Computed values

intermetallic Ni2CuSn (F-43m) was studied in MACE-MPA-0 (machine-learned potential) (remark: without LO-TO splitting), where its highest-frequency Γ mode without LO–TO splitting equals 201 cm⁻¹.

Within PET-OMAD-S (machine-learned potential), aluminum indium phosphide (Al3InP4) (P-43m) (+1% uniaxial strain along [001], other dimensions held) (remark: without LO-TO splitting) is found to have a highest-frequency Γ mode without LO–TO splitting of 415 cm⁻¹.

A 2D slab of ZrSe2 (zirconium(IV) selenide) (-1.2% uniaxial strain along a shortest lattice vector) was studied in GFN1-xTB (tight binding) (remark: without LO-TO splitting), where its highest-frequency Γ mode without LO–TO splitting equals 211 cm⁻¹.

potassium scandium tantalum oxide (K2ScTa2O8) (P4/mmm) was studied in MACE-MPA-0 (machine-learned potential) (remark: without LO-TO splitting), where its highest-frequency Γ mode without LO–TO splitting equals 837 cm⁻¹.

Within GFN1-xTB (tight binding), Ga4P2AsSb (R3m) (on the lattice of In4P2AsSb) (remark: without LO-TO splitting) is found to have a highest-frequency Γ mode without LO–TO splitting of 253 cm⁻¹.

intermetallic ThAu (Cmcm) was studied in DFT-PBEsol (remark: without LO-TO splitting), where its highest-frequency Γ mode without LO–TO splitting equals 134 cm⁻¹.

Within rigid-ion Morse (force field), magnesium zinc oxide (MgZnO2) (P-4m2) (+0.5% biaxial strain in the (001) plane) (remark: without LO-TO splitting) is found to have a highest-frequency Γ mode without LO–TO splitting of 602 cm⁻¹.

intermetallic CuBi (P63/mmc) (+1.2% uniaxial strain along [1-100]) was studied in DFT-PBEsol (remark: without LO-TO splitting), where its highest-frequency Γ mode without LO–TO splitting equals 204 cm⁻¹.